Calculated properties

Ca2HfRh5Si2 (P4/mbm)
functional: r²SCAN
L*: 72
CIELAB red-green coordinate a*: 1
colour coordinate b*: 6
colour coordinate C* (CIELAB): 6

CaLaAl2Si2 (P-3m1, no. 164)
functional: r²SCAN
L*: 71
CIELAB red-green coordinate a*: 7
colour coordinate b*: 2
colour coordinate C* (CIELAB): 7

Mg2Ni3Rh (P6_3/mmc, no. 194)
functional: r²SCAN
L*: 82
CIELAB red-green coordinate a*: 0.00
colour coordinate b*: 1
colour coordinate C* (CIELAB): 1

monoclinic trinickel tetraselenide
functional: r²SCAN
L*: 82
CIELAB red-green coordinate a*: -1
colour coordinate b*: 9
colour coordinate C* (CIELAB): 9